crystal & symmetry & system & experiment & method & remark & result \\
\hline
ordered GaTe$_{0.5}$Se$_{0.5}$ & P6$_{3}$mc, no. 186 & - & - & DFT (LDA) & - & formation energy -0.40 eV per atom \\
CdGeP$_{2}$ chalcopyrite & - & - & a = 5.741, c = 10.775 Å (chalcopyrite, 298 K), density = 4.48 g/cm³ (chalcopyrite) & DFT (r2SCAN) & - & lattice parameter a 5.761 Å; lattice parameter c 10.83 Å; density ρ 4.563 g cm⁻³; average nearest-neighbor distance 2.394 Å \\
CoIr2Zn & P4mm & - & - & DFT (r2SCAN) & doubtful & bulk modulus B$_{0}$ 218 GPa \\
In$_{2}$AlAs$_{2}$Sb & P$\bar{3}$m1, no. 164 & - & - & DFT (LDA) & - & D(E) averaged from about 0.2 eV below to about 0.2 eV above E$_{F}$ 0.471 states/eV per atom \\
BeSc$_{2}$SiN$_{4}$ & I$\bar{4}$2m, no. 121 & - & - & DD-r²SCANH & - & calculated lowest direct bandgap 4.352 eV \\
ordered HfSe$_{0.75}$S$_{0.25}$ & C2, no. 5 & - & - & Hartree-Fock & - & volume 20.2 Å^3/atom \\
RbCrSe$_{2}$O$_{8}$ & P$\bar{3}$, no. 147 & - & - & PET-OMat-S (machine-learned potential) & - & stiffness matrix element C44 16.25 GPa; Poisson's ratio (Hill) 0.192; v$_{L}$ (polycrystal) 3.699 km/s; transverse sound velocity v$_{t}$ of the polycrystalline aggregate 2.284 km/s; Debye temperature from elastic constants 295.1 K \\
intermetallic Ti$_{7}$Ni$_{6}$ & R$\bar{3}$m, no. 166 & -0.75% biaxial strain parallel to (0001) & - & r²SCAN+rVV10 & - & volume 13.2 Å^3/atom \\